AlEt3 adsorbed on bare wurtzite ZnO(10-10), molecular adsorption, coverage 0.75 nm⁻² by ωB97M-V//r²SCAN+rVV10 (remark: not checked against measurements; counts from the monomer, though the vapour can be largely dimers) => adsorption energy, negative when adsorption is favourable -2.93 eV
Rh(hfac)(CO)2 adsorbed on Rh(211) precovered with 4.5 Si per nm², 1.78 nm² cell, hfac: hexafluoroacetylacetonate by rev-vdW-DF2 (remark: this method missed its lab check on clean surfaces) => surface binding energy of the adsorbate, Eb (negative if bound) -3.40 eV
SiH3Cl adsorbed on Si-terminated C54-TiSi2(111) precovered with 15.4 F per nm², 1.36 nm² cell by optB88-vdW//rev-vdW-DF2 (remark: the same calculation in rev-vdW-DF2 missed its lab check on clean surfaces; the surface itself rearranges; the layer rearranges into a lower form than its reference; the layer has a lower arrangement that the search missed; may include a further rebuilding of the surface) => surface binding energy of the adsorbate, Eb (negative if bound) -0.38 eV
WF6 adsorbed on Ge(100)-(2×1), with one SH and one H on each dimer, and every SH on the same side of the row, coverage 0.78 per nm², intact by rev-vdW-DF2//r²SCAN+rVV10 (remark: not checked against measurements; the gap nearly closes, so it's sensitive to the cell and method) => adsorption energy, negative when adsorption is favourable -0.27 eV
Si2Cl6 adsorbed on Ni-terminated δ-Ni2Si(100) (axes b < a < c) precovered with 3.8 CO per nm², 1.05 nm² cell by RPBE//rev-vdW-DF2 (remark: the same calculation in rev-vdW-DF2 missed its lab check on clean surfaces) => surface binding energy of the adsorbate, Eb (negative if bound) 0.42 eV
MeOH adsorbed on a free monolayer of MoSe2, molecular adsorption, coverage 0.66 nm⁻² by r²SCAN+rVV10 (remark: not checked against measurements) => adsorption energy, negative when adsorption is favourable -0.24 eV
SiMe3Cl adsorbed on bare rutile GeO2(110), molecular adsorption, coverage 0.93 nm⁻² by rev-vdW-DF2//r²SCAN+rVV10 (remark: not checked against measurements; depends on the slab's thickness; at best metastable, as a reacted form is lower in r2SCAN+rVV10) => adsorption energy, negative when adsorption is favourable -0.83 eV
AlI on Al/Rh-terminated RhAl(110) with 13.8 preadsorbed F atoms/nm², lateral cell area: 1.01 nm² by optB88-vdW//rev-vdW-DF2 (remark: the same calculation in rev-vdW-DF2 missed its lab check on clean surfaces; the surface itself rearranges; the layer rearranges into a lower form than its reference; an adsorbed state may be short-lived; may include a further rebuilding of the surface; the layer is metastable) => surface binding energy of the adsorbate, Eb (negative if bound) -4.03 eV, change in adsorbate binding energy from the clean surface (positive = weakened, negative = strengthened) -0.99 eV